Simulation summary

With LAK on r2SCAN geometries, we obtain for an O atom (bonded to 3 In and 1 Zn; 2.56 Å from the defect) at an O vacancy holding one H (charge +1; as H on metal; the missing O was bonded to 1 In and 2 Zn; nearest metals Zn at 1.5 Å, Zn at 1.6 Å, In at 2.5 Å, Ga at 2.9 Å and Zn at 3.4 Å) in reduced-density amorphous InGaZnO4 (ρ = 5.53 g cm⁻³) (remark: such values missed their lab check; a learned potential made the glass; the sign means little, as η is near 1) a C_Q(¹⁷O) of 2.07 MHz.
With LAK on r2SCAN geometries, we obtain for an O atom (bonded to 3 In and 1 Ga; 3.04 Å from the defect) at an O vacancy holding one H (charge +1; as H on metal; the missing O was bonded to 2 In and 1 Ga; nearest metals Ga at 2.0 Å, In at 2.4 Å, In at 2.7 Å, In at 3.1 Å and In at 3.3 Å) in a-InGaZnO (In:Ga:Zn = 10:1:1) (remark: such values missed their lab check; a learned potential made the glass) a C_Q(¹⁷O) of 3.54 MHz.
With HSE06 on r2SCAN geometries, we obtain for an O atom (bonded to 2 In and 2 Zn at 1.89 to 2.15 Å) in amorphous In-Ga-Zn oxide (In:Ga:Zn = 4:1:1) (defect-free, quenched sample 3) (remark: such values missed their lab check; a learned potential made the glass) a C_Q(¹⁷O) of 3.04 MHz.
Calculations on an O atom (bonded to 2 In and 2 Zn; 3.41 Å from the defect) at interstitial H (charge -1; as H on metal; nearest metals Zn at 1.5 Å, Zn at 1.9 Å, Zn at 2.3 Å, In at 2.7 Å and Zn at 3.3 Å) in a-InGaZnO (In:Ga:Zn = 2:1:2) with LAK on r2SCAN geometries (remark: such values missed their lab check; a learned potential made the glass; usually not the lowest form at this charge; includes a lasting rearrangement of the glass) yield a C_Q(¹⁷O) of -1.44 MHz.